Simulation summary

Within r2SCAN+rVV10, monoclinic Ba3TiSi2O9 (space group C2/c) is found to have a calculated density of 4.17 g/cm³ and an E_coh of 6.42 eV atom⁻¹. rhombohedral ScSbO3 (space group R3m) was studied in r2SCAN meta-GGA, where its calculated density equals 4.82 g/cm³, its energy above the lowest-energy combination of other phases equals 67 meV/atom and its E_coh equals 5.58 eV atom⁻¹. Within r2SCAN meta-GGA, tetragonal MgAlGe (space group P4/nmm) is found to have a calculated density of 3.69 g/cm³, an energy above the lowest-energy combination of other phases of 139 meV/atom, an E_coh of 3.11 eV atom⁻¹ and a DOS(EF) of 0.34 per eV per atom. Within DFT (PBE), orthorhombic RhAsO (space group Pca21) is found to have a calculated density of 7.88 g/cm³, an energy above the lowest-energy combination of other phases of 28 meV/atom and an E_coh of 4.73 eV atom⁻¹.